First-principles data

compound & space group & functional & result \\
\hline
defect chalcopyrite HgAl₂Te₄ & - & r2SCAN+rVV10 shifted to the HSE06 gap & ordinary-ray index of refraction at a wavelength of 589 nm 3.35; refractive index at 589 nm for light polarized along c 3.30 \\
KCoZnH6 & P312 & r2SCAN shifted to the HSE06 gap & ordinary-ray index of refraction at a wavelength of 589 nm 1.96; refractive index at 589 nm for light polarized along c 1.76 \\
Rb₃K₃CrCl₈ (rubidium potassium chromium chloride) & C2/m & r2SCAN+U+rVV10 shifted to the HSE06 gap & n(589 nm) for E ⊥ bc 1.53; refractive index along the b axis at 589 nm 1.54; refractive index at 589 nm for light polarized along c 1.55 \\
KCoMnS₃ (potassium cobalt manganese sulfide) & P2₁/m & r2SCAN shifted to the HSE06 gap & principal index of refraction at λ = 589 nm with vibration direction 49° from c 1.87; refractive index at 589 nm in a direction 33° from the a axis 2.35; refractive index along the b axis at 589 nm 3.91 \\
Ba₄Ga₂Te₂S₅ & P4/mbm & r2SCAN+rVV10 shifted to the HSE06 gap & ordinary-ray index of refraction at a wavelength of 589 nm 2.53; refractive index at 589 nm for light polarized along c 2.63 \\
BaZn₂V₂O₈ (barium zinc vanadium oxide) & P3̄ & r2SCAN shifted to the HSE06 gap & ordinary-ray index of refraction at a wavelength of 589 nm 1.86; refractive index at 589 nm for light polarized along c 1.90 \\
BaCu(SeO₃)₂ & Pmn2₁ & r2SCAN shifted to the HSE06 gap & a-axis refractive index at 589 nm 1.87; refractive index along the b axis at 589 nm 1.83; refractive index at 589 nm for light polarized along c 1.85 \\
Sr₂CuPoO₆ & I4/m & r2SCAN shifted to the HSE06 gap & ordinary-ray index of refraction at a wavelength of 589 nm 2.77; refractive index at 589 nm for light polarized along c 1.20 \\